1. Ba2PtZn3Ga4 in P-4m2, neutral Ba interstitial, 30-atom cell: HSE06 DOS near E_F (about ±0.4 eV) 0.416 states/eV per atom
2. TaPd in P4/nmm, tungsten incorporated on the palladium sublattice, 25% W doping: PBEsol DOS near E_F (about ±0.4 eV) 0.760 states/eV per atom
3. YScPt4Al2 in P-6m2, neutral platinum monovacancy (next to 3 Al, 4 Pt, 3 Sc and 1 Y), simulation box of 32 atoms: HSE06 DOS near E_F (about ±0.4 eV) 0.436 states/eV per atom
4. Nb5AsTe2 in P1, intermediate pair configuration: r2SCAN-L DOS near E_F (about ±0.4 eV) 0.623 states/eV per atom
5. Ti3Mn3SiAs2 in P-62m, aluminum incorporated on the arsenic sublattice, 1 out of 6: r2SCAN (remark: doubtful) DOS near E_F (about ±0.4 eV) 0.520 states/eV per atom, electron spin polarization in an energy window around E_F -9.78 %, total magnetic moment per cell 23.43 Bohr magnetons, maximum atom-resolved spin moment 3.347 Bohr magnetons
6. V2Ir3Al in P4/mmm: MS-PBEl DOS near E_F (about ±0.4 eV) 0.736 states/eV per atom
7. Fe6GaGe in P4/mmm: PBEsol DOS near E_F (about ±0.4 eV) 0.940 states/eV per atom, electron spin polarization in an energy window around E_F -15.07 %, maximum atom-resolved spin moment 2.465 Bohr magnetons, magneto-crystalline anisotropy energy per atom (positive values indicate an easy axis) -0.002 meV per atom, K_MCA (> 0 for an easy axis) -0.026 MJ/m³, M_orb for the most magnetic atomic species 0.043 Bohr magnetons
8. SrPbCuO2F2 in Cmcm: v2-sregTM DOS near E_F (about ±0.4 eV) 0.194 states/eV per atom
9. TaGe2 in P3212: r2SCAN (remark: doubtful: the average over energy may be far from the value at the Fermi level itself, and can even change the other way) DOS near E_F (about ±0.4 eV) 0.300 states/eV per atom
10. Sc8TeSe3 in Amm2: r2SCAN DOS near E_F (about ±0.4 eV) 0.764 states/eV per atom, mixing enthalpy with respect to I4/mmm Sc2Te and I4/mmm Sc2Se 16.26 meV per atom
11. Ag2Al3 in R-3m: PBEsol DOS near E_F (about ±0.4 eV) 0.308 states/eV per atom
12. YZr3Al8 in R3m, neutral boron interstitial, simulation box of 36 atoms: HSE06 DOS near E_F (about ±0.4 eV) 0.324 states/eV per atom
13. Ti4CrAlC2 in P-6m2: HISS DOS near E_F (about ±0.4 eV) 0.315 states/eV per atom, electron spin polarization in an energy window around E_F 34.22 %, maximum atom-resolved spin moment 4.416 Bohr magnetons
14. ordered Ga0.5Al0.5Sb in C222: LDA DOS near E_F (about ±0.4 eV) 0.360 states/eV per atom
15. InAl5N5As in P3m1, silicon incorporated on the nitrogen sublattice (site 1 of 5), 1 out of 15: r2SCAN DOS near E_F (about ±0.4 eV) 0.062 states/eV per atom
16. Sc6CrTe2 in P-62m, I substituting for Te, 1 in 6: HSE12s DOS near E_F (about ±0.4 eV) 0.663 states/eV per atom
17. CoAg2Cu in Pmm2, manganese incorporated on the copper sublattice, 25% Mn doping: PBEsol DOS near E_F (about ±0.4 eV) 0.787 states/eV per atom, electron spin polarization in an energy window around E_F -57.57 %, total magnetic moment per cell 10.11 Bohr magnetons, maximum atom-resolved spin moment 3.587 Bohr magnetons
18. LaPdZn in P31m, yttrium incorporated on the lanthanum sublattice, 1 out of 9: BEEF-vdW DOS near E_F (about ±0.4 eV) 0.700 states/eV per atom
19. Zr3InC in C2/m: WC DOS near E_F (about ±0.4 eV) 0.552 states/eV per atom
20. Pd9Ag2Sn in P4/mmm: PBEsol DOS near E_F (about ±0.4 eV) 0.846 states/eV per atom
21. TiCo6Al5 in Cmmm: r2SCAN DOS near E_F (about ±0.4 eV) 0.604 states/eV per atom
22. MoPt4 in I4/m: r2SCAN DOS near E_F (about ±0.4 eV) 0.859 states/eV per atom
23. InAl3B4As8 in Cm, S substituting for As (site 6 of 8), 1 in 24: r2SCAN DOS near E_F (about ±0.4 eV) 0.104 states/eV per atom
24. NbMo7 in R-3m, neutral Mo vacancy (site 3 of 3), 32-atom cell: PBEsol DOS near E_F (about ±0.4 eV) 0.630 states/eV per atom